DFT results

* Sr2Cu2CoO2Se2 (space group I4/mmm), (100) surface, 3.9 Å film: DFT (r2SCAN) magnetization M 0.30 μB/atom
* PdNi5 (space group P-3m1), (10-10)-oriented surface, 11.0 Å thin film: DFT (PBEsol) magnetization M 0.61 μB/atom
* MnCoTe2 (space group P-4m2): hybrid DFT (HSE06) (remark: doubtful) magnetization M 0.50 μB/atom
* Fe2IrRh6 (space group C2/m), (001)-oriented surface, 6.4 Å thin film: r2SCAN+rVV10 (remark: doubtful) magnetization M 1.12 μB/atom
* Fe2CoPd3 (space group P4/mmm), (110)-oriented surface, 11.2 Å thin film: DFT (r2SCAN) magnetization M 1.59 μB/atom
* Mn6Co5Pt (space group Immm), (001) surface, 12.1 Å film: HISS (remark: doubtful: the cells may be in different spin or electronic states, so their differences needn't come from the stated change) magnetization M 2.69 μB/atom
* CoAu2AgIn (space group P3m1), (11-20) surface, 4.3 Å film: DFT (r2SCAN) magnetization M 0.37 μB/atom
* MnAu5Cu6 (space group Immm), (001)-oriented surface, 17.8 Å thin film: DFT (r2SCAN) magnetization M 0.36 μB/atom
* Ir3Co (space group P-6m2), (11-20)-oriented surface, 8.1 Å thin film: optB88-vdW magnetization M 0.41 μB/atom
* Cu3Au-type MnPt3, (311)-oriented surface, 4.7 Å thin film: DFT (PBEsol) magnetization M 1.02 μB/atom
* Zr3Mn3Ge2Si (space group P-62m), (10-10) surface, 11.3 Å film: hybrid DFT (HSE06) magnetization M 0.98 μB/atom
* BaV2CoO8 (space group P-3), (10-10) surface, 8.9 Å film: DFT (LDA) magnetization M 0.23 μB/atom
* TiBrClI (space group P21/m): N12 (remark: doubtful: the cell's symmetry or starting geometry may have kept it from a lower structure) magnetization M 0.04 μB/atom
* FeBiO4 (space group I41md), (110)-oriented surface, 4.8 Å thin film: DFT (PBEsol) magnetization M 0.50 μB/atom
* Mg2MnI3Br3 (space group P1): r2SCAN+rVV10 magnetization M 0.56 μB/atom
* Fe2Ni3Cu (space group P4/mmm): DFT (LDA) magnetization M 1.16 μB/atom
* Mg2Mn2Te3Se (space group Fmm2): WC (remark: not the ground state) magnetization M 1.25 μB/atom
* KNa2CrO4 (space group I-42m): DFT (r2SCAN) magnetization M 0.12 μB/atom
* Ni5Ge (space group Cmmm), (010)-oriented surface, 10.4 Å thin film: DFT (PBEsol) magnetization M 0.17 μB/atom
* CsVS2 (space group C2/c), (001)-oriented surface, 10.3 Å thin film: DFT (PBEsol) magnetization M 0.37 μB/atom
* IrCoPtAl (space group P4mm), (110)-oriented surface, 3.9 Å thin film: HISS magnetization M 0.82 μB/atom
* ScMnSi (space group P4/nmm), (100)-oriented surface, 7.5 Å thin film: DFT (r2SCAN) magnetization M 0.99 μB/atom
* orthorhombic CuGeO3: LDA+U (remark: not the ground state) magnetization M 0.20 μB/atom
* RuCoSi2 (space group P21): DFT (r2SCAN) magnetization M 0.25 μB/atom
* ZrMnGe2 (space group P4/nmm), (100)-oriented surface, 11.2 Å thin film: r2SCAN+rVV10 magnetization M 0.84 μB/atom
* CsInVCl6 (space group P312), (11-20)-oriented surface, 13.0 Å thin film: DFT (LDA) (remark: not the ground state) magnetization M 0.33 μB/atom
* CaMnOS (space group Cmc21), (100)-oriented surface, 7.5 Å thin film: DFT (PBEsol) (remark: not the ground state) magnetization M 1.25 μB/atom
* IrCo3Ni2 (space group P3m1), (11-20)-oriented surface, 3.8 Å thin film: DFT (r2SCAN) magnetization M 1.43 μB/atom
* TaFeCoGa (space group F-43m): DFT (PBEsol) magnetization M 0.25 μB/atom
* PtNi2 (space group C2/m), (010) surface, 7.3 Å film: DFT (PBEsol) magnetization M 0.60 μB/atom
* YMn2Ga4 (space group I4/mmm): DFT (r2SCAN) magnetization M 0.88 μB/atom
* BaMn2C2 (space group I4/mmm), (101)-oriented surface, 10.2 Å thin film: DFT (r2SCAN) magnetization M 0.78 μB/atom